First-principles data

clean (112̄0) surface of the 4H polytype of SiC, C atom (bonded to H and 2 C, and to Si of the surface) of intact adsorbed acetylacetone (enol), adsorbate coverage of 0.93 per nm² by r2SCAN on r2SCAN+rVV10 geometries (remark: at best metastable, as a reacted form is lower) => ground-state QTAIM charge of C -0.67 e, Bader charge on core-ionised C, counting the hole's positive charge -1.26 e, number of electrons gained by the adsorbate on core-hole formation from Bader analysis, which overestimates the charge transfer 0.47
Ge(111), with one H on each top Ge atom, etch step (*Ge)Ge(OH)3 + HF(g) → *GeH + GeF(OH)3(g) (HF breaking the last Ge-Ge back bond), 1.25 nm² cell by transition-state theory on HSE06-D3(BJ)//r2SCAN+rVV10 (remark: r2SCAN+rVV10 missed its lab check on barriers) => log₁₀ of the barrier-crossing rate (s⁻¹ per free site) from the gas phase at 25 °C and 1 Torr -23.7, log₁₀ of the barrier-crossing rate (s⁻¹ per free site) from the gas phase at 250 °C and 1 Torr -12.8, log₁₀ of the barrier-crossing rate (s⁻¹ per free site) from the gas phase at 600 °C and 1 Torr -6.8, log10 of the elementary-step rate constant in s⁻¹ from the adsorbed state at T = 25 °C -21.8, log10 of the elementary-step rate constant in s⁻¹ from the adsorbed state at T = 250 °C -7.1, log10 of the elementary-step rate constant in s⁻¹ from the adsorbed state at T = 600 °C 0.7
β-Si₃N₄(0001) with mixed NH₂ (6.0 per nm²) and NH (6.0 per nm²) termination, reaction N-H* + VCl4 → N-VCl3* + HCl (first ligand exchange), 1.50 nm² supercell by rev-vdW-DF2//r2SCAN+rVV10 (remark: r2SCAN+rVV10 missed its lab check on barriers; a lower path may exist) => transition-state energy relative to the adsorbed state 0.95 eV, TS energy vs. separated reactants 0.14 eV, Ea,overall incl. desorption (largest energy increase from any state to a later one) 0.95 eV
amorphous indium gallium zinc oxide with an atomic ratio of In:Ga:Zn = 5:1:3, O atom (bonded to 2 In and 2 Zn; to 3 In and 1 Zn without the defect; 3.35 Å from the defect) at an O vacancy with one H 3.7 Å away (charge +1; as H on metal; the missing O was bonded to 3 In and 1 Zn; the metals nearest to the vacant site are Zn at 1.6 Å, In at 2.1 Å, In at 2.6 Å, Zn at 3.0 Å and In at 3.0 Å) by HSE06 on r2SCAN geometries (remark: such values missed their lab check; a learned potential made the glass) => ¹⁷O quadrupolar coupling constant C_Q 5.00 MHz